Q: What does GGA-PBEsol give for Al2InB3N6 (P31m) (remark: doubtful: the cell and its end members may not have kept one structure)?
A: The energy of mixing from AlBN2 and InBN2 in the P3m1 structure is 11.23 meV/atom.